Relaxed structures from a DFT study of Al on Si's site next to Si on C's site in SiC (P63mc)

They can include metastable forms and reference structures, such as a clean host or a free molecule. Learned potentials proposed many of the starting structures, and made any amorphous part.

A periodic cell (AlC199Si200, net moment 1 μB), relaxed in DD-r2SCAN (15.1% exact exchange):
400
Lattice="15.3472 0 0 -7.6736 13.291 0 0 0 20.0951" pbc="T T T"
Si 0 0 0
Si 3.069 0 0
Si 6.138 0 0
Si 9.209 0.001 0
Si 12.276 0.001 0
Si -1.537 2.659 0.002
Si 1.535 2.658 0
Si 4.603 2.658 0
Si 7.674 2.659 0.002
Si 10.742 2.659 0
Si -3.07 5.316 0
Si -0.001 5.317 0
Si 3.069 5.318 -0.001
Si 6.139 5.317 0
Si 9.208 5.316 0
Si -4.605 7.973 0.002
Si -1.535 7.974 0
Si 1.534 7.975 -0.001
Si 4.604 7.975 -0.001
Si 7.673 7.974 0
Si -6.139 10.634 0
Si -3.07 10.634 0
Si 0.001 10.633 -0.001
Si 3.069 10.633 -0.001
Si 6.137 10.633 -0.001
C 0 0 1.884
C 3.069 0 1.884
C 6.138 0 1.884
C 9.209 0.001 1.882
C 12.276 0.001 1.882
C -1.536 2.659 1.884
C 1.535 2.658 1.884
C 4.603 2.658 1.884
C 7.674 2.659 1.884
C 10.742 2.659 1.883
C -3.07 5.317 1.883
C -0.001 5.317 1.882
C 3.069 5.318 1.88
C 6.139 5.317 1.882
C 9.208 5.317 1.883
C -4.605 7.974 1.884
C -1.535 7.974 1.882
C 1.535 7.975 1.882
C 4.603 7.975 1.882
C 7.673 7.974 1.882
C -6.139 10.634 1.884
C -3.07 10.634 1.884
C 0.001 10.633 1.88
C 3.069 10.633 1.882
C 6.137 10.632 1.881
Si -0.002 1.773 2.51
Si 3.069 1.77 2.514
Si 6.14 1.773 2.51
Si 9.208 1.772 2.512
Si 12.277 1.772 2.512
Si -1.535 4.431 2.512
Si 1.534 4.433 2.508
Si 4.603 4.433 2.508
Si 7.673 4.431 2.512
Si 10.742 4.431 2.512
Si -3.07 7.089 2.512
Si 0 7.089 2.51
Si 3.069 7.09 2.51
Si 6.138 7.089 2.51
Si 9.207 7.089 2.511
Si -4.605 9.746 2.51
Si -1.533 9.746 2.508
Si 1.535 9.747 2.51
Si 4.603 9.747 2.51
Si 7.671 9.746 2.508
Si -6.137 12.407 2.514
Si -3.072 12.407 2.514
Si 0.001 12.404 2.508
Si 3.069 12.405 2.51
Si 6.136 12.404 2.508
C -0.002 1.773 4.398
C 3.069 1.77 4.409
C 6.14 1.773 4.398
C 9.208 1.772 4.401
C 12.277 1.772 4.401
C -1.535 4.431 4.401
C 1.535 4.436 4.394
C 4.603 4.436 4.394
C 7.673 4.431 4.401
C 10.742 4.431 4.401
C -3.069 7.089 4.401
C 0.001 7.09 4.399
C 3.069 7.09 4.4
C 6.137 7.09 4.398
C 9.207 7.089 4.401
C -4.605 9.746 4.398
C -1.531 9.745 4.394
C 1.535 9.746 4.4
C 4.602 9.746 4.4
C 7.669 9.745 4.394
C -6.137 12.407 4.409
C -3.072 12.407 4.409
C 0.003 12.403 4.394
C 3.069 12.404 4.399
C 6.134 12.403 4.394
Si 3.069 0 5.043
Si 9.21 -0.001 5.019
Si 12.275 -0.001 5.019
Si -1.536 2.659 5.021
Si 1.532 2.667 5.012
Si 4.606 2.667 5.012
Si 7.674 2.659 5.021
Si 10.742 2.659 5.022
Si -3.07 5.317 5.022
Si 0 5.319 5.019
Si 3.069 5.319 5.019
Si 6.138 5.319 5.019
Si 9.208 5.317 5.022
Si -4.605 7.974 5.021
Si -1.533 7.974 5.019
Si 1.535 7.975 5.021
Si 4.603 7.975 5.021
Si 7.671 7.974 5.019
Si -3.064 10.627 5.012
Si 0.002 10.632 5.019
Si 3.069 10.633 5.022
Si 6.136 10.632 5.019
Si 9.202 10.627 5.012
Si -1.527 13.289 5.012
Si 7.665 13.289 5.012
C -1.537 2.66 6.905
C 1.529 2.678 6.887
C 4.608 2.678 6.887
C 7.675 2.66 6.905
C 10.742 2.659 6.905
C -3.07 5.317 6.905
C -0.001 5.322 6.901
C 3.069 5.32 6.904
C 6.139 5.322 6.901
C 9.208 5.317 6.905
C -4.605 7.973 6.905
C -1.531 7.972 6.901
C 1.535 7.976 6.905
C 4.603 7.976 6.905
C 7.669 7.972 6.901
C -3.056 10.619 6.887
C 0.002 10.632 6.904
C 3.069 10.632 6.905
C 6.136 10.632 6.904
C 9.193 10.619 6.887
C -1.516 13.286 6.887
C 1.539 13.289 6.902
C 4.599 13.289 6.902
C 7.654 13.286 6.887
C 3.069 0 6.965
Si 1.473 0.922 7.508
Si 4.665 0.922 7.508
Si 7.686 0.887 7.534
Si 10.742 0.886 7.532
Si 13.799 0.887 7.534
Si 3.069 3.549 7.53
Si 9.209 3.545 7.534
Si 12.276 3.545 7.534
Si -0.007 3.555 7.534
Si 6.145 3.555 7.534
Si -1.535 6.203 7.532
Si 1.534 6.205 7.534
Si 4.604 6.205 7.534
Si 7.673 6.203 7.532
Si 10.742 6.201 7.534
Si -3.064 8.85 7.534
Si 9.202 8.85 7.534
Si 0.001 8.86 7.534
Si 3.069 8.861 7.535
Si 6.137 8.86 7.534
Si -4.605 11.449 7.508
Si -1.531 11.517 7.53
Si 1.536 11.519 7.534
Si 4.602 11.519 7.534
Si 7.669 11.517 7.53
C 7.702 0.887 9.422
C 10.742 0.889 9.42
C 13.783 0.887 9.422
C 1.406 0.961 9.371
C 4.732 0.961 9.371
C 3.069 3.546 9.423
C 9.211 3.546 9.423
C 12.274 3.547 9.423
C -0.016 3.569 9.422
C 6.153 3.569 9.422
C -1.537 6.202 9.42
C 1.534 6.205 9.425
C 4.604 6.205 9.425
C 7.675 6.202 9.42
C 10.743 6.199 9.423
C -3.056 8.836 9.422
C 9.194 8.836 9.422
C 0.001 8.859 9.425
C 3.069 8.861 9.426
C 6.137 8.859 9.425
C -4.605 11.371 9.371
C -1.534 11.519 9.423
C 1.537 11.519 9.425
C 4.601 11.519 9.425
C 7.672 11.519 9.423
Al 3.069 0.001 9.483
Si 6.167 0.007 10.038
Si 9.221 0.001 10.045
Si 12.264 0.001 10.045
Si 15.318 0.007 10.038
Si 1.514 2.68 10.038
Si 4.624 2.68 10.038
Si 7.678 2.661 10.043
Si 10.743 2.659 10.044
Si 13.807 2.661 10.043
Si -3.071 5.316 10.044
Si -0.008 5.327 10.045
Si 3.069 5.32 10.046
Si 6.146 5.327 10.045
Si 9.208 5.316 10.044
Si -1.53 7.963 10.045
Si 1.535 7.976 10.047
Si 4.602 7.976 10.047
Si 7.667 7.963 10.045
Si 10.743 7.969 10.043
Si -3.061 10.605 10.038
Si 0.002 10.632 10.046
Si 3.069 10.632 10.047
Si 6.136 10.632 10.046
Si 9.199 10.605 10.038
Si 3.069 0 11.839
C 6.227 0.002 11.929
C 9.233 0.002 11.93
C 12.252 0.002 11.93
C 15.258 0.002 11.929
C 1.488 2.734 11.929
C 4.649 2.734 11.929
C 7.679 2.662 11.931
C 10.742 2.661 11.929
C 13.806 2.662 11.931
C -0.015 5.338 11.93
C 3.069 5.328 11.933
C 6.153 5.338 11.93
C 9.21 5.315 11.929
C 12.275 5.315 11.929
C -1.524 7.952 11.93
C 1.535 7.975 11.932
C 4.603 7.975 11.933
C 7.662 7.952 11.93
C 10.743 7.968 11.931
C -3.027 10.556 11.929
C 0.009 10.627 11.933
C 3.069 10.632 11.932
C 6.128 10.627 11.933
C 9.165 10.556 11.929
Si -0.01 1.778 12.565
Si 6.148 1.778 12.565
Si 9.213 1.774 12.558
Si 12.272 1.774 12.558
Si 3.069 2.02 12.606
Si -1.539 4.435 12.558
Si 7.677 4.435 12.558
Si 10.742 4.431 12.557
Si 1.509 4.475 12.56
Si 4.629 4.475 12.56
Si -3.068 7.084 12.558
Si 0 7.089 12.562
Si 3.069 7.096 12.56
Si 6.137 7.089 12.562
Si 9.206 7.084 12.558
Si -4.605 9.736 12.565
Si -1.509 9.703 12.56
Si 1.54 9.744 12.56
Si 4.598 9.744 12.56
Si 7.647 9.703 12.56
Si -6.354 12.281 12.607
Si -2.855 12.281 12.606
Si 0.051 12.405 12.56
Si 3.069 12.404 12.563
Si 6.087 12.405 12.56
C 10.743 4.431 14.449
C 0 1.772 14.457
C 3.069 1.809 14.482
C 6.138 1.772 14.457
C 9.209 1.772 14.451
C 12.276 1.772 14.451
C -1.535 4.432 14.451
C 1.53 4.442 14.453
C 4.608 4.442 14.453
C 7.673 4.432 14.451
C -3.069 7.088 14.451
C 0.001 7.09 14.454
C 3.069 7.092 14.451
C 6.137 7.09 14.454
C 9.207 7.088 14.451
C -4.605 9.748 14.457
C -1.528 9.738 14.453
C 1.537 9.746 14.451
C 4.601 9.746 14.452
C 7.666 9.738 14.453
C -6.171 12.387 14.482
C -3.038 12.387 14.482
C 0.011 12.404 14.453
C 3.069 12.404 14.454
C 6.127 12.404 14.453
Si 3.069 0 15.042
Si 6.156 0.001 15.088
Si 9.213 0.001 15.076
Si 12.272 0.001 15.076
Si 15.329 0.001 15.088
Si 1.524 2.674 15.088
Si 4.614 2.674 15.088
Si 7.675 2.66 15.072
Si 10.742 2.659 15.071
Si 13.81 2.66 15.072
Si -3.071 5.316 15.071
Si -0.004 5.321 15.076
Si 3.069 5.322 15.073
Si 6.141 5.321 15.076
Si 9.209 5.316 15.071
Si -1.533 7.97 15.076
Si 1.535 7.975 15.073
Si 4.603 7.975 15.073
Si 7.671 7.97 15.076
Si 10.743 7.972 15.072
Si -3.062 10.617 15.088
Si 0.004 10.631 15.073
Si 3.069 10.632 15.073
Si 6.134 10.631 15.073
Si 9.2 10.617 15.088
C 3.069 0 16.939
C 6.144 0.002 16.966
C 9.209 0.002 16.959
C 12.276 0.002 16.959
C 15.341 0.002 16.966
C -1.537 2.659 16.958
C 1.53 2.663 16.966
C 4.608 2.663 16.966
C 7.675 2.659 16.958
C 10.742 2.659 16.956
C -3.07 5.316 16.956
C -0.002 5.317 16.959
C 3.069 5.318 16.957
C 6.14 5.317 16.959
C 9.208 5.316 16.956
C -4.605 7.973 16.958
C -1.536 7.973 16.959
C 1.534 7.975 16.957
C 4.603 7.975 16.957
C 7.673 7.973 16.959
C -3.068 10.627 16.966
C 0 10.633 16.957
C 3.069 10.633 16.957
C 6.137 10.633 16.957
C 9.206 10.627 16.966
Si 1.535 0.886 17.582
Si 4.603 0.886 17.582
Si 7.677 0.889 17.59
Si 10.742 0.888 17.586
Si 13.808 0.889 17.59
Si -0.004 3.546 17.59
Si 3.069 3.547 17.588
Si 6.142 3.546 17.59
Si 9.209 3.545 17.585
Si 12.276 3.545 17.585
Si -1.536 6.202 17.586
Si 1.534 6.203 17.585
Si 4.604 6.203 17.585
Si 7.674 6.202 17.586
Si 10.742 6.202 17.585
Si -3.07 8.857 17.59
Si 0 8.86 17.585
Si 3.069 8.861 17.585
Si 6.138 8.86 17.585
Si 9.208 8.857 17.59
Si -4.605 11.52 17.582
Si -1.533 11.518 17.588
Si 1.535 11.52 17.585
Si 4.603 11.52 17.585
Si 7.671 11.518 17.588
C 1.535 0.886 19.473
C 4.603 0.886 19.473
C 7.674 0.887 19.478
C 10.742 0.887 19.475
C 13.811 0.887 19.478
C -0.002 3.545 19.478
C 3.069 3.545 19.476
C 6.14 3.545 19.478
C 9.208 3.545 19.474
C 12.277 3.545 19.474
C -1.536 6.202 19.475
C 1.534 6.203 19.474
C 4.604 6.203 19.474
C 7.674 6.202 19.475
C 10.742 6.202 19.474
C -3.07 8.86 19.478
C -0.001 8.861 19.474
C 3.069 8.861 19.474
C 6.138 8.861 19.474
C 9.208 8.86 19.478
C -4.605 11.521 19.473
C -1.535 11.519 19.476
C 1.535 11.52 19.474
C 4.603 11.52 19.474
C 7.672 11.519 19.476

A periodic cell (AlC199Si200, charge -1), relaxed in DD-r2SCAN (15.1% exact exchange):
400
Lattice="15.3472 0 0 -7.6736 13.291 0 0 0 20.0951" pbc="T T T"
Si -0.001 0.001 -0.001
Si 3.069 0 -0.001
Si 6.139 0.001 -0.001
Si 9.209 0.001 0.001
Si 12.276 0.001 0
Si 1.533 2.659 -0.001
Si 4.604 2.659 -0.001
Si 7.676 2.66 0.003
Si 10.743 2.659 0.001
Si 13.809 2.66 0.003
Si -3.071 5.316 0.001
Si -0.002 5.318 0.001
Si 3.069 5.318 -0.002
Si 6.14 5.318 0
Si 9.208 5.316 0.001
Si -1.535 7.973 0
Si 1.534 7.975 -0.001
Si 4.604 7.975 -0.001
Si 7.673 7.973 0
Si 10.743 7.972 0.003
Si -6.139 10.632 -0.001
Si -3.07 10.632 -0.001
Si 0.001 10.632 -0.002
Si 3.069 10.633 -0.001
Si 6.137 10.633 -0.002
C -0.001 0 1.881
C 3.069 0 1.88
C 6.139 0 1.881
C 9.21 0.001 1.882
C 12.275 0.001 1.882
C 1.534 2.66 1.881
C 4.604 2.659 1.881
C 7.675 2.66 1.884
C 10.742 2.659 1.884
C 13.81 2.66 1.884
C -3.07 5.317 1.884
C -0.002 5.318 1.882
C 3.069 5.319 1.879
C 6.139 5.318 1.882
C 9.208 5.317 1.884
C -1.535 7.973 1.882
C 1.534 7.975 1.881
C 4.603 7.975 1.881
C 7.672 7.973 1.882
C 10.743 7.973 1.884
C -6.14 10.632 1.881
C -3.069 10.632 1.881
C 0.002 10.632 1.879
C 3.069 10.633 1.881
C 6.136 10.632 1.879
Si -0.002 1.773 2.509
Si 3.069 1.771 2.51
Si 6.14 1.773 2.509
Si 9.208 1.772 2.513
Si 12.277 1.772 2.513
Si -1.535 4.431 2.513
Si 1.534 4.434 2.507
Si 4.603 4.434 2.507
Si 7.673 4.431 2.513
Si 10.742 4.431 2.513
Si -3.07 7.089 2.513
Si 0 7.089 2.511
Si 3.069 7.09 2.511
Si 6.138 7.089 2.511
Si 9.207 7.089 2.513
Si -4.605 9.746 2.509
Si -1.533 9.746 2.507
Si 1.535 9.747 2.511
Si 4.603 9.747 2.511
Si 7.67 9.746 2.507
Si -6.138 12.406 2.51
Si -3.071 12.406 2.51
Si 0.002 12.404 2.507
Si 3.069 12.405 2.511
Si 6.136 12.404 2.507
C -0.002 1.773 4.394
C 3.069 1.772 4.396
C 6.14 1.773 4.394
C 9.208 1.772 4.401
C 12.277 1.772 4.401
C -1.535 4.431 4.401
C 1.534 4.438 4.39
C 4.603 4.438 4.39
C 7.673 4.431 4.401
C 10.743 4.431 4.401
C -3.069 7.089 4.401
C 0.001 7.09 4.399
C 3.069 7.091 4.399
C 6.137 7.09 4.399
C 9.207 7.089 4.401
C -4.605 9.746 4.394
C -1.529 9.744 4.39
C 1.536 9.746 4.399
C 4.602 9.746 4.399
C 7.667 9.744 4.39
C -6.139 12.405 4.396
C -3.07 12.405 4.396
C 0.005 12.402 4.39
C 3.069 12.404 4.399
C 6.133 12.402 4.39
Si 3.069 0 5.03
Si -1.534 2.658 5.023
Si 1.534 2.667 5.008
Si 4.603 2.667 5.008
Si 7.672 2.658 5.023
Si 10.743 2.658 5.024
Si -3.07 5.317 5.024
Si 0.001 5.319 5.021
Si 3.069 5.319 5.02
Si 6.137 5.319 5.021
Si 9.207 5.317 5.024
Si -4.605 7.976 5.023
Si -1.533 7.975 5.021
Si 1.535 7.975 5.023
Si 4.603 7.975 5.023
Si 7.671 7.975 5.021
Si -3.063 10.629 5.008
Si 0.001 10.632 5.02
Si 3.069 10.633 5.023
Si 6.136 10.632 5.02
Si 9.201 10.629 5.008
Si -1.528 13.287 5.008
Si 1.535 13.29 5.021
Si 4.603 13.29 5.021
Si 7.666 13.287 5.008
C 3.069 0 6.921
C -1.535 2.659 6.904
C 1.532 2.679 6.876
C 4.606 2.679 6.876
C 7.673 2.659 6.904
C 10.743 2.659 6.905
C -3.07 5.317 6.905
C -0.001 5.321 6.902
C 3.069 5.32 6.903
C 6.139 5.321 6.902
C 9.208 5.317 6.905
C -4.605 7.975 6.904
C -1.532 7.973 6.902
C 1.535 7.975 6.905
C 4.603 7.976 6.905
C 7.67 7.973 6.902
C -3.054 10.621 6.876
C 0.003 10.631 6.902
C 3.069 10.632 6.905
C 6.135 10.631 6.903
C 9.192 10.621 6.876
C -1.517 13.283 6.876
C 1.538 13.29 6.902
C 4.6 13.29 6.902
C 7.655 13.283 6.876
Si 1.487 0.913 7.5
Si 4.65 0.913 7.5
Si 7.678 0.884 7.535
Si 10.743 0.885 7.533
Si 13.807 0.884 7.535
Si 3.069 3.544 7.526
Si 9.207 3.544 7.536
Si 12.278 3.544 7.536
Si -0.001 3.55 7.535
Si 6.139 3.55 7.535
Si -1.534 6.203 7.533
Si 1.534 6.203 7.535
Si 4.604 6.203 7.535
Si 7.672 6.203 7.533
Si 10.743 6.204 7.536
Si -3.066 8.858 7.535
Si 0 8.861 7.535
Si 3.069 8.861 7.535
Si 6.138 8.861 7.535
Si 9.203 8.858 7.535
Si -4.605 11.465 7.5
Si -1.536 11.52 7.526
Si 1.535 11.519 7.535
Si 4.603 11.519 7.535
Si 7.674 11.52 7.526
C 1.401 0.963 9.33
C 4.737 0.963 9.33
C -4.605 11.365 9.329
C 7.7 0.885 9.423
C 10.743 0.888 9.421
C 13.786 0.885 9.423
C 3.069 3.544 9.419
C 9.21 3.546 9.424
C 12.275 3.546 9.424
C -0.013 3.568 9.423
C 6.15 3.568 9.423
C -1.536 6.202 9.421
C 1.534 6.205 9.425
C 4.604 6.205 9.425
C 7.674 6.202 9.421
C 10.743 6.2 9.424
C -3.055 8.839 9.423
C 9.193 8.839 9.423
C 0.001 8.86 9.425
C 3.069 8.861 9.426
C 6.137 8.86 9.425
C -1.536 11.519 9.419
C 1.536 11.518 9.425
C 4.602 11.518 9.425
C 7.673 11.519 9.419
Al 3.069 0 9.634
Si 6.148 0.012 10.032
Si 9.217 0.002 10.045
Si 12.268 0.002 10.045
Si 15.337 0.012 10.032
Si -1.536 2.659 10.043
Si 1.519 2.661 10.032
Si 4.619 2.661 10.032
Si 7.674 2.659 10.043
Si 10.743 2.659 10.044
Si -3.07 5.317 10.044
Si -0.007 5.324 10.045
Si 3.069 5.313 10.045
Si 6.144 5.324 10.045
Si 9.208 5.317 10.044
Si -4.605 7.974 10.043
Si -1.532 7.966 10.045
Si 1.535 7.975 10.046
Si 4.603 7.975 10.046
Si 7.67 7.966 10.045
Si -3.075 10.619 10.032
Si -0.004 10.635 10.045
Si 3.069 10.633 10.046
Si 6.141 10.635 10.045
Si 9.213 10.619 10.032
Si 3.069 0 11.857
C 6.217 0.002 11.931
C 9.232 0.001 11.93
C 12.253 0.001 11.93
C 15.268 0.002 11.931
C 1.494 2.726 11.931
C 4.644 2.726 11.931
C 7.677 2.661 11.932
C 10.743 2.661 11.93
C 13.808 2.661 11.932
C -0.013 5.337 11.93
C 3.069 5.327 11.933
C 6.151 5.337 11.93
C 9.21 5.316 11.93
C 12.275 5.316 11.93
C -1.524 7.954 11.93
C 1.535 7.976 11.932
C 4.603 7.976 11.932
C 7.662 7.954 11.93
C 10.742 7.97 11.932
C -3.032 10.564 11.931
C 0.008 10.628 11.933
C 3.069 10.632 11.932
C 6.13 10.628 11.933
C 9.17 10.564 11.931
Si -0.003 1.774 12.565
Si 6.141 1.774 12.565
Si 9.211 1.773 12.557
Si 12.274 1.773 12.557
Si 3.069 1.99 12.635
Si -1.537 4.433 12.557
Si 7.675 4.433 12.557
Si 10.743 4.431 12.556
Si 1.511 4.465 12.557
Si 4.627 4.465 12.557
Si -3.069 7.086 12.557
Si 0 7.089 12.561
Si 3.069 7.093 12.558
Si 6.138 7.089 12.561
Si 9.207 7.086 12.557
Si -4.605 9.744 12.565
Si -1.517 9.71 12.557
Si 1.538 9.745 12.558
Si 4.6 9.745 12.558
Si 7.655 9.71 12.557
Si -6.328 12.297 12.635
Si -2.882 12.297 12.635
Si 0.041 12.409 12.557
Si 3.069 12.405 12.561
Si 6.097 12.409 12.557
C 10.742 4.431 14.449
C 0.002 1.771 14.462
C 3.069 1.823 14.513
C 6.136 1.771 14.462
C 9.208 1.773 14.451
C 12.276 1.772 14.451
C -1.536 4.431 14.451
C 1.529 4.442 14.454
C 4.609 4.442 14.454
C 7.673 4.431 14.451
C -3.07 7.088 14.451
C 0 7.089 14.454
C 3.069 7.092 14.451
C 6.137 7.089 14.454
C 9.207 7.088 14.451
C -1.528 9.737 14.454
C 1.536 9.746 14.451
C 4.601 9.746 14.451
C 7.666 9.737 14.454
C -4.605 9.75 14.462
C -6.184 12.38 14.513
C -3.026 12.38 14.513
C 0.012 12.404 14.454
C 3.069 12.404 14.454
C 6.126 12.404 14.454
Si 3.069 0 15.039
Si 9.212 0.001 15.074
Si 12.273 0.001 15.074
Si -1.535 2.658 15.071
Si 1.527 2.675 15.096
Si 4.611 2.675 15.096
Si 7.673 2.658 15.071
Si 10.743 2.659 15.069
Si -3.07 5.317 15.069
Si -0.003 5.32 15.074
Si 3.069 5.32 15.071
Si 6.141 5.32 15.074
Si 9.208 5.317 15.07
Si -4.605 7.976 15.071
Si -1.534 7.971 15.074
Si 1.535 7.975 15.071
Si 4.603 7.975 15.071
Si 7.671 7.971 15.074
Si -3.059 10.618 15.096
Si 0.002 10.631 15.071
Si 3.069 10.633 15.071
Si 6.135 10.631 15.071
Si 9.197 10.618 15.096
Si -1.517 13.29 15.096
Si 7.655 13.29 15.096
C 3.069 0 16.946
C 6.148 0.004 16.975
C 9.21 0.002 16.959
C 12.275 0.002 16.959
C 15.337 0.004 16.975
C 1.526 2.665 16.975
C 4.612 2.665 16.975
C 7.676 2.66 16.959
C 10.742 2.659 16.956
C 13.809 2.66 16.959
C -3.071 5.316 16.956
C -0.003 5.318 16.959
C 3.069 5.318 16.957
C 6.141 5.317 16.959
C 9.208 5.316 16.956
C -1.536 7.973 16.959
C 1.534 7.975 16.956
C 4.604 7.975 16.956
C 7.674 7.973 16.959
C 10.742 7.972 16.959
C -3.068 10.623 16.975
C 0 10.633 16.957
C 3.069 10.633 16.956
C 6.138 10.633 16.957
C 9.206 10.623 16.975
Si 1.535 0.886 17.584
Si 4.603 0.886 17.584
Si 7.678 0.89 17.593
Si 10.742 0.888 17.585
Si 13.807 0.89 17.593
Si -0.006 3.547 17.593
Si 3.069 3.547 17.59
Si 6.144 3.547 17.593
Si 9.209 3.545 17.584
Si 12.276 3.545 17.584
Si -1.536 6.202 17.585
Si 1.533 6.203 17.584
Si 4.604 6.203 17.584
Si 7.674 6.202 17.585
Si 10.742 6.201 17.584
Si -3.071 8.855 17.593
Si -0.001 8.86 17.584
Si 3.069 8.861 17.583
Si 6.139 8.86 17.584
Si 9.209 8.855 17.592
Si -4.605 11.52 17.584
Si -1.534 11.518 17.589
Si 1.535 11.52 17.584
Si 4.603 11.52 17.584
Si 7.672 11.518 17.589
C 1.535 0.886 19.475
C 4.603 0.886 19.475
C 7.676 0.889 19.48
C 10.743 0.888 19.475
C 13.809 0.889 19.48
C -0.004 3.546 19.48
C 3.069 3.546 19.477
C 6.142 3.546 19.48
C 9.209 3.545 19.475
C 12.276 3.545 19.475
C -1.537 6.202 19.475
C 1.533 6.203 19.474
C 4.605 6.203 19.474
C 7.674 6.202 19.475
C 10.743 6.201 19.475
C -3.07 8.857 19.48
C -0.001 8.86 19.474
C 3.069 8.861 19.473
C 6.139 8.86 19.474
C 9.208 8.857 19.48
C -4.605 11.52 19.475
C -1.534 11.518 19.477
C 1.535 11.52 19.474
C 4.603 11.52 19.474
C 7.672 11.518 19.477
